| Compound | Space group | Theory | Result |
|---|---|---|---|
| YAgCl4 | P2/m | r2SCAN+rVV10 | electron effective mass parallel to the layers 1.0 m0; conduction-band density-of-states effective mass 4.8 m0; effective DOS Nc (T = 300 K) 2.6e+20 cm⁻³; CB1–CB2 separation 0.67 eV; hole mass 3.1 m0; in-plane hole effective mass m*h,∥ 2.1 m0 |
| MnC2O4·2H2O | C2/c | r2SCAN+U+rVV10 | compression modulus 32 GPa |
| Pd2HfSn | Pmmn | DFT-r2SCAN | enthalpy of formation -0.71 eV atom⁻¹ |
| Ti2IrIn | P4/mmm | DFT-r2SCAN | nearest-neighbour bond length d(Ti–Ir) 2.69 angstrom; smallest indium–indium separation d_min 2.92 angstrom |